Calculated properties

1. YCoGe₂ (yttrium cobalt germanide) [No. 63]: r²SCAN 300 K resistivity of 8-nm-wide square nanowires calculated with the r²SCAN functional 22.2 μΩ cm
2. intermetallic FeBe₄Al [No. 216]: r²SCAN 300 K resistivity of 8-nm-wide square nanowires calculated with the r²SCAN functional 33.2 μΩ cm
3. CaYAlGe₂ (calcium yttrium aluminum germanide) [No. 62]: r²SCAN 300 K resistivity of 8-nm-wide square nanowires calculated with the r²SCAN functional 58.8 μΩ cm
4. Na2BaCaTa4O12 [Immm]: r²SCAN 300 K resistivity of 8-nm-wide square nanowires calculated with the r²SCAN functional 33.9 μΩ cm